Calculated properties

Task: estimate the MACE-MPA-0 (machine-learned potential) result for Nb3MoRu5Co3 (Pmm2) (-1% uniaxial strain along [001]).
Answer: E_strained − E_unstrained 0.636 meV/atom and uniaxial tensile stress (negative in compression) -1.397 GPa

Q: What does GGA-PBEsol give for PbMnCu2Te4 (No. 121) (under 4 GPa)?
A: The unit-cell edge length a is 5.976 Å, the c-axis length is 11.99 Å, the density ρ is 6.977 g cm⁻³, the mean nearest-neighbor separation is 2.548 Å and the mean distance d_avg of the 4 nearest atoms from the Pb site is 2.913 Å.

Q: What does HSE06@PBE give for Al2InSbAs2 (No. 44)?
A: The calculated electronic band gap is 0.9 eV.

Q: What does PW91 give for PtIr3Cu6 (No. 187) (ε_biax = -1.2% in the (0001) plane)?
A: The density of states within about 0.2 eV of the Fermi energy is 0.899 states/eV per atom.

Q: What does LDA give for MoWZr2S8 (No. 156)?
A: The calculated electronic band gap is 0.0 eV.

Q: What does PET-OMat-S+D3(BJ) (machine-learned potential) give for GaInS2 (No. 164)?
A: The frequency of the lowest Γ-point optical mode (negative values denote imaginary frequencies) is 21.97 1/cm.

Q: What does SevenNet-0 (machine-learned potential) give for NaSbSe2 (No. 166)?
A: The ΔHf is -0.6 eV per atom.

Task: estimate the GGA-PBE result for SbRb3 (No. 225) (in the unit cell of SbK3) (remark: doubtful).
Answer: average electronic part of the relative permittivity 6.902 and static refractive index n(0) averaged over directions 2.627

Q: What does mBJ give for Sn3HfO8 (No. 21) (ε_biax = -2.25% in the (001) plane)?
A: The conduction-band effective mass is 0.43 m_e.

Q: What does LDA give for SnZrPb2O6 (No. 107)?
A: The atomic volume is 14 A^3/atom.

Task: estimate the GGA-PBEsol result for CdNaP (No. 186).
Answer: ΔHf -0.2 eV per atom

Q: What does AM05 give for Ta2ScYO8 (No. 3) (ε_biax = +1.6% in the (001) plane) (remark: doubtful)?
A: The conduction-band effective mass is 2.03 m_e.

Task: estimate the r²SCAN result for ZnNi2TiSr (No. 38).
Answer: density of states within about 0.2 eV of the Fermi energy 0.764 states/eV per atom

Task: estimate the LDA result for Fe6Ru (No. 12) (+3% axial strain along [010] at fixed cross-section).
Answer: density of states within about 0.2 eV of the Fermi energy 0.998 states/eV per atom, spin polarization near the Fermi level 26.60 % and maximum atom-resolved spin moment 2.355 μB

Q: What does PET-OMAD-S (machine-learned potential) give for NbTa2Si6 (No. 21) (ε_biax = +0.8% in the (001) plane)?
A: The atomic volume is 15 A^3/atom.

Q: What does MACE-MPA-0 (machine-learned potential) give for SnPdSc (No. 216)?
A: The frequency of the lowest Γ-point optical mode (negative values denote imaginary frequencies) is 136.6 1/cm.

Q: What does GGA-PBEsol give for NbZrN2 (No. 59)?
A: The density of states within about 0.4 eV of the Fermi energy is 0.346 states/eV per atom and the energy relative to the Pmma ordering is -35.72 meV/atom.

Task: estimate the GGA-PBE result for GeSi13 (No. 160) (-3% axial strain along [1-100] at fixed cross-section).
Answer: calculated electronic band gap 0.2 eV

Q: What does PET-OMat-S (machine-learned potential) give for Na2CoRuO4 (C2/m)?
A: The atomic volume is 11 A^3/atom.

Task: estimate the GGA-PBEsol result for defect chalcopyrite Ga2ZnSe4 (No. 82) (ε_biax = -2% in the (001) plane).
Answer: frequency of the lowest Γ-point optical mode (negative values denote imaginary frequencies) 77.72 1/cm, average electronic part of the relative permittivity 8.202 and static refractive index n(0) averaged over directions 2.864

Task: estimate the GGA-PBEsol result for GaAl3O6 (R-3).
Answer: elastic stiffness constant C33 323.9 GPa, elastic stiffness constant C44 86.07 GPa, Poisson's ratio from the Hill-averaged bulk and shear moduli 0.245, longitudinal sound velocity vl (polycrystalline) 8.931 km s⁻¹, transverse acoustic velocity vT in polycrystalline form 5.188 km s⁻¹ and ΘD (elastic) 813.9 K

Q: What does GGA-PBE give for TaScLi2S4 (No. 10)?
A: The mean distance d_avg of the 6 nearest atoms from the S site is 2.572 Å.

Q: What does bond-order (force field) give for Cd2TeSe (No. 115) (remark: without LO-TO splitting)?
A: The highest Γ-point phonon frequency is 218 1/cm.

Task: estimate the GGA-PBE result for tetragonal ZrO2.
Answer: calculated electronic band gap 4.0 eV
Experimentally, it has a band gap of 5.8 eV (tetragonal).

Task: estimate the PBE+D3(BJ) result for Mo2SSe2Te (No. 156) (+1.5% biaxial strain parallel to (0001), zero out-of-plane strain).
Answer: mean nearest-neighbor separation 2.532 Å, shortest bond length from S to its first coordination sphere 2.426 Å and distance from sulfur to the furthest atom in its first coordination sphere 2.426 Å

Q: What does GGA-PBE give for CdZnCa8O10 (No. 166)?
A: The ΔHf is -2.6 eV per atom.

Q: What does LDA give for YAl3B2N6 (Cm)?
A: The atomic volume is 10 A^3/atom.

Q: What does LDA give for InScYN3 (No. 164) (P-3m1 atomic arrangement with 0% mixed pairs) (remark: doubtful: it includes the strain energy of another functional's geometry)?
A: The ΔHf is -1.4 eV per atom.

Task: estimate the r²SCAN result for TaNbC2 (P-6m2) (+1.5% biaxial strain in the (10-10) plane).
Answer: DOS at the Fermi level 0.787 states/eV per atom and mean Fermi velocity ⟨vF⟩ 3.745 10⁵ m/s

Task: estimate the AM05 result for SnNbPb2O6 (No. 123).
Answer: density of states within about 0.2 eV of the Fermi energy 0.391 states/eV per atom

Q: What does PET-OMat-S (machine-learned potential) give for AgTl (P4/mmm) (remark: doubtful: it relaxed to a cell whose proportions differ from the given one's by over 8%)?
A: The G_Hill is 4.43 GPa, the Young's modulus (Voigt–Reuss–Hill average) is 12.73 GPa, the elastic stiffness constant C11 is 43.40 GPa, the elastic stiffness constant C12 is 28.24 GPa, the elastic stiffness constant C13 is 29.99 GPa and the elastic stiffness constant C33 is 39.45 GPa.

Q: What does r²SCAN give for Sn4ZnCdO10 (No. 38)?
A: The calculated electronic band gap is 1.3 eV.